According to r²SCAN, rhombohedral CsZr$_4$N$_5$ in R$\bar{3}$m has a K$_0$ of 162 GPa.
At the r2SCAN+rVV10 level, trigonal TlInW$_2$O$_8$ in P$\bar{3}$m1 shows a K$_0$ of 44 GPa.
According to r2SCAN+U, rhombohedral AlVO$_3$ in R$\bar{3}$ has a K$_0$ of 239 GPa.
At the r²SCAN level, K2ZnZrSeS3 in Cm shows a K$_0$ of 43 GPa.
At the r2SCAN+rVV10 level, rhombohedral Bi$_3$SbS$_6$ in R$\bar{3}$m shows a K$_0$ of 36 GPa.
At the GGA-PBEsol level, cubic TaRu$_3$C in Pm$\bar{3}$m shows a K$_0$ of 320 GPa.
According to r²SCAN, rhombohedral CaTa$_2$N$_2$ in R$\bar{3}$m has a K$_0$ of 220 GPa.
According to r²SCAN, orthorhombic Ca$_3$Zn$_4$ in Immm has a K$_0$ of 37 GPa.